DFT results

transition-state theory on r²SCAN+rVV10 (no better than guessing on published processes) gives the initial uptake of tetrakis(dimethylamido)hafnium after the inhibitor methoxytrimethylsilane (100 Pa; a full layer wherever it stays) on bare Ru(0001) versus amorphous HfO2 with 6.7 OH per nm² (precursor at 10 Pa) (remark: this method missed its lab check on sticking probabilities; first steps on ideal surfaces, not a film's selectivity; one patch of a glass that a learned potential made; the limits are for a further step that takes 1 s or no time; this approach missed its lab check on selectivity; uptake on HfO2 is rough; uptake on Ru(0001) is rough) a lower limit of log10 of the uptake-rate ratio Ru(0001)/HfO2 at 150 °C of -6.6, a lower limit of log10 of the uptake-rate ratio Ru(0001)/HfO2 at 250 °C of -5.2, an orders of magnitude by which uptake on Ru(0001) is faster than on HfO2 at 150 °C, upper limit of 6.3 and an orders of magnitude by which uptake on Ru(0001) is faster than on HfO2 at 250 °C, upper limit of 5.4.